Relaxed structures from a DFT study of F at the coincidence interface of Cu(111) with Ta-terminated trigonal Ta2N(0001)

They can include metastable forms and reference structures, such as a clean host or a free molecule. Learned potentials proposed many of the starting structures, and made any amorphous part.

A slab (Cu91FN18Ta36), relaxed in r2SCAN with the first 31 atoms held:
146
Lattice="8.849 2.1896 0 -6.3207 6.5687 0 0 0 35.14" pbc="T T F"
N -0.431 1.711 12.709
N 2.533 2.427 12.674
N 5.499 3.151 12.709
N -2.539 3.864 12.709
N 0.419 4.607 12.664
N 3.376 5.342 12.664
N -4.642 6.074 12.674
N -1.684 6.795 12.674
N 1.262 7.536 12.664
Ta 1.276 1.212 13.966
Ta 4.213 1.922 13.966
Ta 7.211 2.633 14.022
Ta -0.839 3.453 14.022
Ta 2.1 4.133 13.972
Ta 5.005 4.83 14.022
Ta -2.961 5.592 13.966
Ta 0.01 6.317 13.972
Ta 2.946 7.035 13.972
Cu 0.289 0.513 16.234
Cu 1.651 2.758 16.191
Cu 4.101 3.126 16.234
Cu 0.535 4.931 16.152
Cu -4.488 5.143 16.191
Cu -1.862 5.087 16.234
Cu 3.038 5.28 16.152
Cu -3.371 7.288 16.15
Cu 1.484 7.273 16.152
Cu -0.956 7.393 16.191
Cu -0.789 2.671 16.403
Cu 6.509 2.981 16.403
Cu 5.657 5.264 16.403
F -0.422 1.694 5.103
Ta 0.853 2.922 6.454
Ta 3.794 3.637 6.51
Ta 6.724 4.375 6.45
Ta -1.268 5.109 6.51
Ta 1.681 5.83 6.516
Ta 4.638 6.561 6.511
Ta -3.361 7.286 6.51
Ta -0.43 8.012 6.51
Ta 2.53 8.732 6.454
N -0.424 1.693 7.751
N 2.507 2.43 7.775
N 5.494 3.171 7.776
N -2.523 3.858 7.776
N 0.425 4.588 7.777
N 3.374 5.341 7.788
N -4.657 6.077 7.776
N -1.686 6.802 7.792
N 1.279 7.549 7.777
Ta 4.213 1.938 9.043
Ta -2.952 5.584 9.043
Ta 0.001 6.314 9.046
Ta 1.263 1.207 9.05
Ta 7.163 2.667 9.054
Ta -0.842 3.394 9.054
Ta 2.11 4.128 9.059
Ta 5.055 4.857 9.061
Ta 2.95 7.044 9.059
Ta 0.84 2.905 11.405
Ta 3.797 3.632 11.405
Ta 6.741 4.368 11.426
Ta -1.27 5.097 11.397
Ta 1.684 5.828 11.395
Ta 4.641 6.556 11.404
Ta -3.37 7.287 11.388
Ta -0.423 8.021 11.396
Ta 2.53 8.751 11.405
Cu 2.962 2.175 18.297
Cu 7.943 2.172 18.34
Cu -0.8 4.322 18.34
Cu 1.741 4.356 18.256
Cu 4.237 4.433 18.339
Cu 0.381 6.522 18.256
Cu -4.634 6.575 18.297
Cu -2.118 6.555 18.297
Cu 2.936 6.617 18.256
Cu 0.467 2.13 18.39
Cu 5.411 2.17 18.389
Cu -3.346 4.436 18.389
Cu 6.743 4.372 18.468
Cu 1.685 5.831 20.332
Cu -0.831 1.444 20.441
Cu 1.703 1.446 20.413
Cu 4.199 1.44 20.412
Cu 0.439 3.642 20.392
Cu 2.953 3.639 20.372
Cu 5.464 3.637 20.44
Cu -2.105 3.658 20.44
Cu -0.846 5.829 20.373
Cu 4.205 5.847 20.391
Cu -3.375 5.85 20.413
Cu 0.413 8.005 20.392
Cu 2.949 8.026 20.373
Cu 0.421 5.104 22.439
Cu 2.942 5.098 22.439
Cu 1.686 7.282 22.438
Cu 0.426 0.713 22.473
Cu -0.84 2.912 22.477
Cu 1.685 2.909 22.461
Cu 4.203 2.906 22.474
Cu 6.74 2.902 22.477
Cu -4.639 5.099 22.46
Cu -2.108 5.108 22.473
Cu 5.471 5.101 22.476
Cu -3.374 7.288 22.485
Cu -0.846 7.287 22.461
Cu 0.418 2.18 24.532
Cu 2.942 2.184 24.537
Cu 5.471 2.183 24.532
Cu 8.003 2.177 24.526
Cu -3.375 4.374 24.531
Cu -0.844 4.376 24.524
Cu 1.679 4.374 24.515
Cu 4.204 4.374 24.525
Cu 6.737 4.372 24.533
Cu -4.639 6.558 24.537
Cu -2.109 6.564 24.537
Cu 0.418 6.562 24.515
Cu 2.945 6.56 24.515
Cu -0.85 1.445 26.585
Cu 1.678 1.446 26.591
Cu 4.206 1.449 26.591
Cu -2.111 3.639 26.585
Cu 0.415 3.637 26.582
Cu 2.939 3.638 26.585
Cu 5.468 3.639 26.585
Cu -3.376 5.826 26.592
Cu -0.847 5.828 26.584
Cu 1.679 5.827 26.578
Cu 4.206 5.828 26.583
Cu 0.415 8.016 26.583
Cu 2.943 8.014 26.585
Cu 0.414 0.715 28.629
Cu -0.85 2.906 28.625
Cu 1.677 2.906 28.628
Cu 4.206 2.907 28.628
Cu 6.734 2.906 28.625
Cu -4.642 5.095 28.628
Cu -2.112 5.096 28.628
Cu 0.416 5.096 28.624
Cu 2.942 5.096 28.625
Cu 5.471 5.097 28.626
Cu -3.378 7.285 28.633
Cu -0.848 7.286 28.627
Cu 1.679 7.284 28.625

A slab (Cu91FN18Ta36), relaxed in r2SCAN with the first 31 atoms held:
146
Lattice="8.849 2.1896 0 -6.3207 6.5687 0 0 0 35.14" pbc="T T F"
N -0.431 1.711 12.709
N 2.533 2.427 12.674
N 5.499 3.151 12.709
N -2.539 3.864 12.709
N 0.419 4.607 12.664
N 3.376 5.342 12.664
N -4.642 6.074 12.674
N -1.684 6.795 12.674
N 1.262 7.536 12.664
Ta 1.276 1.212 13.966
Ta 4.213 1.922 13.966
Ta 7.211 2.633 14.022
Ta -0.839 3.453 14.022
Ta 2.1 4.133 13.972
Ta 5.005 4.83 14.022
Ta -2.961 5.592 13.966
Ta 0.01 6.317 13.972
Ta 2.946 7.035 13.972
Cu 0.289 0.513 16.234
Cu 1.651 2.758 16.191
Cu 4.101 3.126 16.234
Cu 0.535 4.931 16.152
Cu -4.488 5.143 16.191
Cu -1.862 5.087 16.234
Cu 3.038 5.28 16.152
Cu -3.371 7.288 16.15
Cu 1.484 7.273 16.152
Cu -0.956 7.393 16.191
Cu -0.789 2.671 16.403
Cu 6.509 2.981 16.403
Cu 5.657 5.264 16.403
F 5.052 4.857 5.228
Ta -2.018 2.154 6.487
Ta 0.839 2.919 6.488
Ta 3.727 3.574 6.493
Ta -4.235 4.461 6.494
Ta -1.25 5.113 6.523
Ta 1.665 5.835 6.53
Ta -3.362 7.287 6.488
Ta -0.416 8 6.523
Ta 2.52 8.744 6.488
N 5.477 3.169 7.749
N -2.536 3.869 7.749
N 3.389 5.337 7.747
N -0.403 1.687 7.794
N 2.513 2.407 7.794
N 0.424 4.592 7.795
N -4.641 6.094 7.794
N -1.702 6.806 7.794
N 1.276 7.547 7.795
Ta 1.265 1.206 9.041
Ta 4.219 1.942 9.041
Ta 7.157 2.669 9.045
Ta -0.849 3.395 9.045
Ta 2.115 4.13 9.044
Ta 5.057 4.856 9.034
Ta -2.949 5.577 9.041
Ta 0 6.314 9.04
Ta 2.952 7.039 9.044
Ta 0.838 2.908 11.4
Ta 3.797 3.634 11.398
Ta 6.742 4.368 11.417
Ta -1.27 5.097 11.4
Ta 1.685 5.828 11.39
Ta 4.641 6.555 11.396
Ta -3.369 7.286 11.393
Ta -0.422 8.022 11.399
Ta 2.528 8.751 11.401
Cu 2.963 2.182 18.297
Cu 7.944 2.179 18.339
Cu -0.798 4.329 18.338
Cu 1.743 4.363 18.255
Cu 4.238 4.439 18.338
Cu 0.383 6.529 18.256
Cu -4.633 6.582 18.296
Cu -2.117 6.562 18.296
Cu 2.937 6.623 18.254
Cu 0.468 2.138 18.39
Cu 5.412 2.177 18.389
Cu -3.345 4.443 18.387
Cu -2.105 2.189 18.467
Cu 1.688 5.843 20.331
Cu -0.828 1.455 20.439
Cu 1.706 1.458 20.411
Cu 4.202 1.451 20.411
Cu 5.466 3.648 20.438
Cu -2.102 3.669 20.437
Cu 0.442 3.654 20.39
Cu 2.955 3.651 20.371
Cu -0.844 5.841 20.371
Cu -3.373 5.862 20.409
Cu 4.207 5.859 20.388
Cu 0.415 8.017 20.391
Cu 2.952 8.037 20.371
Cu 0.424 5.12 22.437
Cu 2.945 5.114 22.436
Cu 1.689 7.298 22.436
Cu 0.429 0.728 22.471
Cu 2.95 0.735 22.482
Cu -0.837 2.927 22.474
Cu 1.688 2.925 22.459
Cu 4.206 2.921 22.471
Cu 6.743 2.918 22.474
Cu -4.636 5.114 22.457
Cu -2.105 5.123 22.47
Cu 5.474 5.116 22.473
Cu -0.843 7.302 22.459
Cu -2.108 2.201 24.53
Cu 0.421 2.199 24.528
Cu 2.945 2.202 24.534
Cu 5.474 2.201 24.529
Cu 8.006 2.195 24.523
Cu -3.371 4.392 24.527
Cu -0.841 4.394 24.521
Cu 1.683 4.392 24.512
Cu 4.207 4.392 24.522
Cu -4.635 6.577 24.534
Cu -2.106 6.583 24.533
Cu 0.422 6.581 24.512
Cu 2.948 6.578 24.512
Cu -0.846 1.465 26.581
Cu 1.681 1.466 26.588
Cu 4.21 1.469 26.588
Cu -2.108 3.659 26.581
Cu 0.418 3.658 26.578
Cu 2.943 3.659 26.581
Cu 5.471 3.66 26.581
Cu -3.373 5.846 26.588
Cu -0.843 5.849 26.581
Cu 1.682 5.848 26.574
Cu 4.209 5.848 26.579
Cu 0.418 8.036 26.579
Cu 2.947 8.034 26.582
Cu 0.417 0.736 28.625
Cu 2.946 0.738 28.629
Cu -0.846 2.927 28.621
Cu 1.681 2.927 28.624
Cu 4.209 2.929 28.624
Cu 6.738 2.928 28.621
Cu -4.639 5.116 28.625
Cu -2.108 5.117 28.624
Cu 0.419 5.117 28.62
Cu 2.946 5.117 28.621
Cu 5.474 5.118 28.622
Cu -0.845 7.307 28.623
Cu 1.682 7.306 28.621

A slab (Cu91FN18Ta36), relaxed in r2SCAN with the first 31 atoms held:
146
Lattice="8.849 2.1896 0 -6.3207 6.5687 0 0 0 35.14" pbc="T T F"
N -0.431 1.711 12.709
N 2.533 2.427 12.674
N 5.499 3.151 12.709
N -2.539 3.864 12.709
N 0.419 4.607 12.664
N 3.376 5.342 12.664
N -4.642 6.074 12.674
N -1.684 6.795 12.674
N 1.262 7.536 12.664
Ta 1.276 1.212 13.966
Ta 4.213 1.922 13.966
Ta 7.211 2.633 14.022
Ta -0.839 3.453 14.022
Ta 2.1 4.133 13.972
Ta 5.005 4.83 14.022
Ta -2.961 5.592 13.966
Ta 0.01 6.317 13.972
Ta 2.946 7.035 13.972
Cu 0.289 0.513 16.234
Cu 1.651 2.758 16.191
Cu 4.101 3.126 16.234
Cu 0.535 4.931 16.152
Cu -4.488 5.143 16.191
Cu -1.862 5.087 16.234
Cu 3.038 5.28 16.152
Cu -3.371 7.288 16.15
Cu 1.484 7.273 16.152
Cu -0.956 7.393 16.191
Cu -0.789 2.671 16.403
Cu 6.509 2.981 16.403
Cu 5.657 5.264 16.403
F 6.74 4.372 4.358
Ta 6.74 4.37 6.228
Ta 0.855 2.913 6.52
Ta 3.779 3.636 6.52
Ta -1.263 5.114 6.52
Ta 1.684 5.831 6.529
Ta 4.625 6.571 6.521
Ta -3.373 7.29 6.507
Ta -0.428 8.007 6.52
Ta 2.537 8.741 6.52
N -0.452 1.701 7.761
N 2.528 2.421 7.792
N 5.499 3.174 7.761
N -2.522 3.853 7.761
N 0.414 4.606 7.792
N 3.379 5.34 7.792
N -4.635 6.073 7.792
N -1.688 6.802 7.792
N 1.26 7.541 7.792
Ta 1.268 1.205 9.041
Ta 4.21 1.933 9.042
Ta 7.16 2.676 9.036
Ta -0.851 3.388 9.035
Ta 2.107 4.126 9.049
Ta 5.066 4.853 9.036
Ta -2.952 5.59 9.041
Ta -0.001 6.314 9.049
Ta 2.949 7.046 9.049
Ta 0.839 2.904 11.396
Ta 3.797 3.632 11.398
Ta 6.742 4.368 11.422
Ta -1.271 5.097 11.397
Ta 1.685 5.827 11.397
Ta 4.641 6.556 11.396
Ta -3.371 7.287 11.395
Ta -0.423 8.023 11.396
Ta 2.531 8.754 11.397
Cu 2.961 2.177 18.297
Cu 7.943 2.174 18.34
Cu -0.801 4.324 18.34
Cu 1.741 4.358 18.256
Cu 4.237 4.434 18.339
Cu 0.381 6.524 18.256
Cu -4.634 6.576 18.297
Cu -2.119 6.557 18.297
Cu 2.936 6.618 18.256
Cu 0.467 2.133 18.391
Cu 5.411 2.172 18.39
Cu -3.347 4.438 18.389
Cu 6.743 4.374 18.468
Cu 1.685 5.834 20.333
Cu -0.831 1.446 20.441
Cu 1.703 1.449 20.414
Cu 4.199 1.442 20.413
Cu 0.439 3.645 20.393
Cu 2.953 3.642 20.373
Cu 5.463 3.64 20.44
Cu -2.105 3.66 20.44
Cu -0.847 5.832 20.374
Cu 4.204 5.85 20.392
Cu -3.375 5.853 20.413
Cu 0.413 8.008 20.393
Cu 2.949 8.029 20.374
Cu 0.421 5.108 22.44
Cu 2.941 5.102 22.439
Cu 1.686 7.286 22.439
Cu 0.425 0.716 22.474
Cu -0.841 2.916 22.478
Cu 1.684 2.913 22.462
Cu 4.202 2.91 22.474
Cu 6.74 2.906 22.477
Cu -4.639 5.103 22.461
Cu -2.108 5.112 22.474
Cu 5.471 5.104 22.477
Cu -3.374 7.292 22.486
Cu -0.846 7.291 22.462
Cu 0.417 2.185 24.533
Cu 2.941 2.188 24.538
Cu 5.47 2.187 24.534
Cu 8.002 2.181 24.527
Cu -3.375 4.378 24.532
Cu -0.845 4.38 24.525
Cu 1.679 4.378 24.516
Cu 4.203 4.378 24.526
Cu 6.737 4.376 24.534
Cu -4.639 6.563 24.538
Cu -2.11 6.569 24.538
Cu 0.418 6.567 24.517
Cu 2.944 6.564 24.516
Cu -0.851 1.45 26.586
Cu 1.677 1.451 26.593
Cu 4.205 1.454 26.592
Cu -2.112 3.644 26.586
Cu 0.414 3.643 26.583
Cu 2.938 3.643 26.586
Cu 5.467 3.644 26.586
Cu -3.377 5.831 26.593
Cu -0.848 5.833 26.585
Cu 1.678 5.832 26.579
Cu 4.205 5.833 26.584
Cu 0.414 8.021 26.584
Cu 2.942 8.019 26.587
Cu 0.412 0.72 28.63
Cu -0.851 2.911 28.626
Cu 1.676 2.911 28.629
Cu 4.205 2.913 28.629
Cu 6.733 2.912 28.626
Cu -4.643 5.1 28.63
Cu -2.113 5.101 28.629
Cu 0.415 5.101 28.625
Cu 2.941 5.101 28.626
Cu 5.47 5.102 28.627
Cu -3.379 7.29 28.634
Cu -0.849 7.291 28.628
Cu 1.678 7.29 28.626

A slab (Cu91FN18Ta36), relaxed in r2SCAN with the first 31 atoms held:
146
Lattice="8.849 2.1896 0 -6.3207 6.5687 0 0 0 35.14" pbc="T T F"
N -0.431 1.711 12.709
N 2.533 2.427 12.674
N 5.499 3.151 12.709
N -2.539 3.864 12.709
N 0.419 4.607 12.664
N 3.376 5.342 12.664
N -4.642 6.074 12.674
N -1.684 6.795 12.674
N 1.262 7.536 12.664
Ta 1.276 1.212 13.966
Ta 4.213 1.922 13.966
Ta 7.211 2.633 14.022
Ta -0.839 3.453 14.022
Ta 2.1 4.133 13.972
Ta 5.005 4.83 14.022
Ta -2.961 5.592 13.966
Ta 0.01 6.317 13.972
Ta 2.946 7.035 13.972
Cu 0.289 0.513 16.234
Cu 1.651 2.758 16.191
Cu 4.101 3.126 16.234
Cu 0.535 4.931 16.152
Cu -4.488 5.143 16.191
Cu -1.862 5.087 16.234
Cu 3.038 5.28 16.152
Cu -3.371 7.288 16.15
Cu 1.484 7.273 16.152
Cu -0.956 7.393 16.191
Cu -0.789 2.671 16.403
Cu 6.509 2.981 16.403
Cu 5.657 5.264 16.403
Ta 0.841 2.911 6.502
Ta 3.793 3.641 6.502
Ta 6.741 4.371 6.498
Ta -1.265 5.099 6.502
Ta 1.685 5.83 6.508
Ta 4.635 6.559 6.503
Ta -3.371 7.29 6.502
Ta -0.421 8.021 6.503
Ta 2.526 8.751 6.502
N -0.424 1.693 7.779
N 2.528 2.422 7.778
N 5.48 3.155 7.779
N -2.527 3.88 7.779
N 0.419 4.61 7.78
N 3.374 5.342 7.78
N -4.635 6.072 7.778
N -1.686 6.802 7.778
N 1.263 7.535 7.78
Ta 1.264 1.207 9.038
Ta 4.214 1.936 9.039
Ta 7.163 2.666 9.043
Ta -0.842 3.395 9.043
Ta 2.108 4.126 9.041
Ta 5.057 4.856 9.043
Ta -2.95 5.585 9.039
Ta -0.001 6.314 9.042
Ta 2.949 7.046 9.041
Ta 0.838 2.905 11.396
Ta 3.797 3.634 11.397
Ta 6.742 4.368 11.417
Ta -1.269 5.096 11.397
Ta 1.686 5.828 11.388
Ta 4.641 6.555 11.396
Ta -3.371 7.287 11.388
Ta -0.422 8.022 11.396
Ta 2.53 8.752 11.396
Cu 2.959 2.172 18.296
Cu 7.94 2.169 18.337
Cu -0.802 4.319 18.34
Cu 1.739 4.354 18.254
Cu 4.235 4.429 18.338
Cu 0.378 6.519 18.255
Cu -4.636 6.571 18.297
Cu -2.121 6.552 18.295
Cu 2.934 6.614 18.256
Cu 0.465 2.127 18.389
Cu 5.408 2.167 18.389
Cu -3.35 4.433 18.389
Cu 6.741 4.369 18.466
Cu 1.68 5.825 20.33
Cu -0.835 1.437 20.439
Cu 1.698 1.44 20.411
Cu 4.192 1.432 20.412
Cu 0.436 3.635 20.392
Cu 2.947 3.633 20.37
Cu 5.459 3.631 20.436
Cu -2.111 3.652 20.437
Cu -3.381 5.845 20.411
Cu -0.853 5.823 20.37
Cu 4.198 5.841 20.389
Cu 0.407 8 20.389
Cu 2.943 8.022 20.373
Cu 0.413 5.098 22.437
Cu 2.933 5.089 22.435
Cu 1.677 7.275 22.436
Cu 0.418 0.709 22.476
Cu -0.847 2.906 22.471
Cu 1.68 2.9 22.463
Cu 4.196 2.897 22.468
Cu 6.733 2.895 22.472
Cu -4.649 5.092 22.456
Cu -2.116 5.102 22.47
Cu 5.463 5.093 22.47
Cu -3.384 7.279 22.488
Cu -0.853 7.279 22.458
Cu 0.407 2.181 24.533
Cu 2.941 2.168 24.538
Cu 5.465 2.17 24.529
Cu 7.991 2.163 24.521
Cu -3.386 4.365 24.52
Cu -0.853 4.37 24.521
Cu 1.667 4.367 24.511
Cu 4.192 4.363 24.513
Cu 6.728 4.361 24.522
Cu -4.658 6.542 24.539
Cu 2.93 6.548 24.512
Cu -2.116 6.554 24.534
Cu 0.408 6.552 24.518
Cu -0.86 1.431 26.564
Cu 1.666 1.436 26.568
Cu 4.209 1.428 26.61
Cu -2.122 3.625 26.566
Cu 0.403 3.644 26.598
Cu 2.924 3.627 26.564
Cu 5.452 3.628 26.566
Cu -3.388 5.818 26.571
Cu -0.853 5.82 26.603
Cu 1.66 5.821 26.595
Cu 4.195 5.819 26.564
Cu 0.401 7.997 26.601
Cu 2.915 7.995 26.604
Cu 0.406 0.722 28.613
Cu -0.869 2.885 28.612
Cu 1.674 2.88 28.612
Cu 4.185 2.907 28.615
Cu 6.719 2.935 28.59
Cu -4.645 5.083 28.615
Cu -2.16 5.064 28.593
Cu 2.962 5.067 28.589
Cu 5.457 5.086 28.612
Cu -3.411 7.272 28.617
Cu 0.403 5.013 28.662
Cu -0.927 7.31 28.67
Cu 1.725 7.31 28.668
F 0.399 6.546 30.035

A slab (Cu90FN18Ta36), relaxed in r2SCAN with the first 31 atoms held:
145
Lattice="8.849 2.1896 0 -6.3207 6.5687 0 0 0 35.14" pbc="T T F"
N -0.431 1.711 12.709
N 2.533 2.427 12.674
N 5.499 3.151 12.709
N -2.539 3.864 12.709
N 0.419 4.607 12.664
N 3.376 5.342 12.664
N -4.642 6.074 12.674
N -1.684 6.795 12.674
N 1.262 7.536 12.664
Ta 1.276 1.212 13.966
Ta 4.213 1.922 13.966
Ta 7.211 2.633 14.022
Ta -0.839 3.453 14.022
Ta 2.1 4.133 13.972
Ta 5.005 4.83 14.022
Ta -2.961 5.592 13.966
Ta 0.01 6.317 13.972
Ta 2.946 7.035 13.972
Cu 0.289 0.513 16.234
Cu 1.651 2.758 16.191
Cu 4.101 3.126 16.234
Cu 0.535 4.931 16.152
Cu -4.488 5.143 16.191
Cu -1.862 5.087 16.234
Cu 3.038 5.28 16.152
Cu -3.371 7.288 16.15
Cu 1.484 7.273 16.152
Cu -0.956 7.393 16.191
Cu -0.789 2.671 16.403
Cu 6.509 2.981 16.403
Cu 5.657 5.264 16.403
F -3.373 7.292 4.361
Ta -3.372 7.29 6.231
Ta 0.83 2.922 6.521
Ta 3.797 3.656 6.521
Ta 6.741 4.372 6.52
Ta -1.255 5.089 6.52
Ta 1.685 5.831 6.514
Ta 4.63 6.545 6.52
Ta -0.407 8.024 6.521
Ta 2.512 8.747 6.52
N -0.419 1.692 7.792
N 2.535 2.395 7.759
N 5.475 3.151 7.792
N -2.529 3.887 7.792
N 0.421 4.611 7.793
N 3.372 5.343 7.793
N -4.615 6.093 7.759
N -1.714 6.81 7.759
N 1.263 7.533 7.793
Ta 1.274 1.204 9.031
Ta 4.206 1.929 9.032
Ta -0.842 3.395 9.05
Ta 2.107 4.13 9.044
Ta -2.952 5.596 9.032
Ta 0.004 6.313 9.043
Ta 2.946 7.043 9.043
Ta 7.162 2.666 9.05
Ta 5.057 4.857 9.05
Ta 0.84 2.906 11.396
Ta 3.796 3.634 11.398
Ta 6.742 4.368 11.427
Ta -1.269 5.098 11.397
Ta 1.686 5.828 11.393
Ta 4.639 6.556 11.396
Ta -3.371 7.288 11.395
Ta -0.421 8.021 11.396
Ta 2.531 8.752 11.397
Cu 2.96 2.176 18.297
Cu 7.943 2.173 18.34
Cu -0.801 4.322 18.341
Cu 1.74 4.357 18.256
Cu 4.236 4.433 18.339
Cu 0.381 6.523 18.256
Cu -4.635 6.575 18.297
Cu -2.119 6.556 18.297
Cu 2.936 6.617 18.256
Cu 0.466 2.131 18.392
Cu 5.41 2.172 18.39
Cu -3.347 4.437 18.39
Cu 6.742 4.372 18.468
Cu 1.683 5.832 20.333
Cu -0.834 1.443 20.442
Cu 1.701 1.445 20.415
Cu 4.196 1.441 20.413
Cu 0.438 3.642 20.393
Cu 2.951 3.639 20.373
Cu 5.461 3.638 20.441
Cu -2.105 3.659 20.441
Cu -0.849 5.831 20.373
Cu 4.203 5.849 20.392
Cu -3.376 5.852 20.413
Cu 0.41 8.006 20.392
Cu 2.948 8.026 20.373
Cu 0.419 5.105 22.438
Cu 2.94 5.101 22.436
Cu 1.683 7.285 22.436
Cu 0.424 0.713 22.475
Cu -0.841 2.913 22.479
Cu 1.683 2.909 22.461
Cu 4.199 2.909 22.475
Cu 6.736 2.904 22.478
Cu -4.64 5.104 22.46
Cu -2.109 5.112 22.475
Cu 5.47 5.104 22.477
Cu -3.377 7.291 22.493
Cu -0.852 7.289 22.462
Cu 0.421 2.177 24.531
Cu 2.939 2.183 24.548
Cu 5.461 2.181 24.531
Cu 7.998 2.176 24.524
Cu -3.377 4.382 24.53
Cu -0.845 4.377 24.523
Cu 1.679 4.374 24.509
Cu 4.199 4.377 24.524
Cu 6.734 4.373 24.532
Cu -4.639 6.561 24.548
Cu -2.115 6.567 24.547
Cu 0.412 6.562 24.51
Cu 2.941 6.564 24.51
Cu -0.851 1.45 26.576
Cu 1.695 1.436 26.629
Cu 4.183 1.44 26.628
Cu -2.118 3.642 26.575
Cu 0.413 3.635 26.569
Cu 2.937 3.633 26.584
Cu 5.466 3.638 26.576
Cu -0.858 5.833 26.584
Cu 1.675 5.829 26.564
Cu 4.205 5.833 26.57
Cu -3.38 5.851 26.627
Cu 0.407 8.019 26.57
Cu 2.946 8.021 26.585
Cu 0.384 0.718 28.599
Cu -0.849 2.902 28.622
Cu 1.663 2.933 28.596
Cu 4.214 2.934 28.599
Cu 6.721 2.91 28.622
Cu -4.66 5.078 28.596
Cu -2.102 5.079 28.598
Cu 0.41 5.105 28.62
Cu 2.934 5.095 28.621
Cu 5.472 5.108 28.622
Cu -0.828 7.287 28.596
Cu 1.681 7.287 28.62

A slab (Cu91FN18Ta36), relaxed in r2SCAN with the first 31 atoms held:
146
Lattice="8.849 2.1896 0 -6.3207 6.5687 0 0 0 35.14" pbc="T T F"
N -0.431 1.711 12.709
N 2.533 2.427 12.674
N 5.499 3.151 12.709
N -2.539 3.864 12.709
N 0.419 4.607 12.664
N 3.376 5.342 12.664
N -4.642 6.074 12.674
N -1.684 6.795 12.674
N 1.262 7.536 12.664
Ta 1.276 1.212 13.966
Ta 4.213 1.922 13.966
Ta 7.211 2.633 14.022
Ta -0.839 3.453 14.022
Ta 2.1 4.133 13.972
Ta 5.005 4.83 14.022
Ta -2.961 5.592 13.966
Ta 0.01 6.317 13.972
Ta 2.946 7.035 13.972
Cu 0.289 0.513 16.234
Cu 1.651 2.758 16.191
Cu 4.101 3.126 16.234
Cu 0.535 4.931 16.152
Cu -4.488 5.143 16.191
Cu -1.862 5.087 16.234
Cu 3.038 5.28 16.152
Cu -3.371 7.288 16.15
Cu 1.484 7.273 16.152
Cu -0.956 7.393 16.191
Cu -0.789 2.671 16.403
Cu 6.509 2.981 16.403
Cu 5.657 5.264 16.403
Ta 0.84 2.911 6.502
Ta 3.793 3.642 6.502
Ta 6.741 4.371 6.498
Ta -1.265 5.099 6.502
Ta 1.685 5.831 6.507
Ta 4.635 6.559 6.503
Ta -3.372 7.29 6.502
Ta -0.421 8.021 6.502
Ta 2.526 8.751 6.501
N -0.424 1.693 7.779
N 2.528 2.423 7.778
N 5.479 3.155 7.779
N -2.527 3.88 7.779
N 0.419 4.61 7.779
N 3.374 5.342 7.779
N -4.636 6.073 7.777
N -1.686 6.802 7.778
N 1.263 7.535 7.779
Ta 1.264 1.207 9.038
Ta 4.214 1.936 9.039
Ta 7.162 2.666 9.043
Ta -0.842 3.395 9.042
Ta 2.108 4.126 9.041
Ta 5.057 4.856 9.042
Ta -2.95 5.585 9.038
Ta -0.001 6.314 9.041
Ta 2.949 7.046 9.041
Ta 0.839 2.905 11.396
Ta 3.797 3.634 11.397
Ta 6.743 4.368 11.417
Ta -1.27 5.096 11.397
Ta 1.685 5.828 11.387
Ta 4.641 6.555 11.396
Ta -3.371 7.287 11.389
Ta -0.422 8.023 11.396
Ta 2.53 8.753 11.396
Cu 2.962 2.171 18.297
Cu 7.943 2.166 18.339
Cu -0.802 4.316 18.342
Cu 1.74 4.351 18.255
Cu 4.236 4.428 18.339
Cu 0.381 6.516 18.254
Cu -4.634 6.569 18.299
Cu -2.119 6.55 18.297
Cu 2.935 6.611 18.258
Cu 0.466 2.125 18.391
Cu 5.411 2.165 18.39
Cu -3.347 4.431 18.391
Cu 6.742 4.366 18.468
Cu 1.684 5.821 20.331
Cu -0.833 1.433 20.442
Cu 1.702 1.436 20.412
Cu 4.198 1.43 20.413
Cu -2.106 3.646 20.442
Cu 0.438 3.632 20.394
Cu 2.952 3.63 20.375
Cu 5.461 3.628 20.441
Cu -3.375 5.84 20.415
Cu -0.847 5.82 20.372
Cu 4.205 5.838 20.393
Cu 0.412 7.995 20.39
Cu 2.948 8.016 20.374
Cu 0.42 5.091 22.438
Cu 2.941 5.088 22.439
Cu 1.685 7.27 22.436
Cu 0.425 0.701 22.475
Cu -0.84 2.898 22.479
Cu 1.684 2.895 22.463
Cu 4.201 2.893 22.475
Cu 6.736 2.888 22.477
Cu -4.639 5.088 22.462
Cu -2.106 5.093 22.474
Cu 5.47 5.087 22.484
Cu -3.377 7.276 22.488
Cu -0.848 7.273 22.46
Cu 0.419 2.163 24.54
Cu 2.938 2.164 24.545
Cu 5.463 2.161 24.534
Cu 8.002 2.161 24.524
Cu 6.74 4.349 24.533
Cu -3.374 4.364 24.532
Cu -0.839 4.356 24.526
Cu 1.679 4.355 24.514
Cu 4.195 4.355 24.525
Cu -4.641 6.544 24.545
Cu -2.113 6.548 24.536
Cu 0.417 6.545 24.509
Cu 2.942 6.55 24.518
Cu -0.841 1.419 26.6
Cu 1.676 1.427 26.625
Cu 4.192 1.425 26.61
Cu -2.115 3.621 26.567
Cu 0.423 3.61 26.6
Cu 2.925 3.613 26.602
Cu 5.467 3.622 26.567
Cu -3.379 5.822 26.608
Cu -0.845 5.807 26.571
Cu 1.676 5.813 26.565
Cu 4.203 5.809 26.565
Cu 0.408 7.995 26.57
Cu 2.942 8.008 26.602
Cu -0.886 2.904 28.602
Cu 4.235 2.908 28.606
Cu 6.72 2.884 28.616
Cu -4.645 5.04 28.606
Cu -2.107 5.07 28.62
Cu 0.41 5.089 28.615
Cu 2.941 5.088 28.616
Cu 5.467 5.079 28.614
Cu -0.84 7.262 28.618
Cu 1.665 7.256 28.615
Cu 0.361 0.67 28.677
Cu 1.676 2.941 28.681
Cu -3.334 7.239 28.685
F 1.668 1.428 30.084
